Computed values

compound; system; method; remark; result
F at the Σ7 (321)[-111] symmetric tilt grain boundary in fcc Cu; substituting for Cu 1.4 Å from the boundary plane, one solute atom per 0.96 nm²; r2SCAN; this method missed its lab check; solute segregation energy, referenced to a substitutional site in bulk Cu (negative values favour segregation) -0.76 eV
interfacial Cr in the Cu(111)/Ti-TiN(111) coincidence interface (Ti-terminated TiN); substitution at the most compressed Cu site, coverage one solute per 0.66 nm², 4 and 3 surface cells matched, relative rotation 30°, TiN strained -2.4% and -2.4%; r2SCAN; "not checked against measurements; an idealized interface, with no sites tried inside the TiN"; solute segregation energy, referenced to a substitutional site in bulk Cu (negative values favour segregation) 0.00 eV
Cr segregant at the Ta-terminated Cu(111)/WC-type TaN(0001) coincidence interface; one impurity atom per 0.66 nm², near-coincidence match of 4:3 surface cells, in-plane rotation 30°, misfit accommodated by straining TaN -0.6% and -0.6%; PBEsol; "not checked against measurements; an idealized interface, with no sites tried inside the TaN"; energy change on moving the solute from a substitutional site in bulk Cu to the most stable segregation site -0.27 eV
W at the coincidence interface of Cu(111) with Si-terminated 3C-SiC(111); one solute atom per 0.72 nm², matched at 13:9 surface cells, rotated by 13.9°, SiC strained by -1.4% and -1.4%; r2SCAN; "not checked against measurements; an idealized interface, with no sites tried inside the SiC"; energy change on moving the solute from a substitutional site in bulk Cu to the most stable segregation site -1.16 eV